First-principles data

With rev-vdW-DF2//r2SCAN+rVV10, we obtain for CO adsorbed on α-cristobalite SiO2(101) with 4.9 Si-CH3 per nm² (coverage 0.61 per nm², reacted: C2H3O (with CH3 from the surface, on Si)) (remark: not checked against measurements; other products may be lower) a reaction energy for chemisorption from the gas, with reaction at the surface (negative = exothermic) of -0.15 eV.